First-principles data

Q: What does PW6B95-D3(BJ)//ωB97X-D3(BJ) give for the gas-phase protolysis YCp3 + HI → YCp2I + CpH (remark: the same calculation in ωB97M-V missed its lab check on transition metals' reaction enthalpies)?
A: The ΔH of reaction at 298 K is -39.8 kJ mol⁻¹.

Task: estimate the PBEsol result for Zr solute substituting for Au at the 60° dislocation with Burgers vector 1/2⟨110⟩ in Au (Fm-3m) (1/2⟨110⟩(111) slip system, dislocation line along ⟨110⟩, one defect every 8.7 Å along the dislocation) (remark: the same calculation in r2SCAN missed its lab check in other metals).
Answer: dislocation binding energy E_b (E_b > 0 means attraction) 0.03 eV